| Crystal | System | Method | Remark | Base-10 logarithm of the equilibrium fractional coverage of the intact adsorbate at 250 °C, without reactions |
|---|---|---|---|---|
| OH-terminated amorphous SiO2 (4.1 OH nm⁻²) | tricarbonyl(2,3-dimethylbutadiene)ruthenium adsorbed on a full inhibitor layer of trimethoxy(propyl)silane (bound by Si(nPr)(OMe)3 + H* → SiC5H13O2* + CH4O; 2.8 per nm²), 10 Pa gas pressure, 1.45 nm² cell | transition-state theory on rev-vdW-DF2//r²SCAN+rVV10 | not checked against measurements; one patch of a glass that a learned potential made; the slab has a lower form; with estimated vibrations | -10.1 |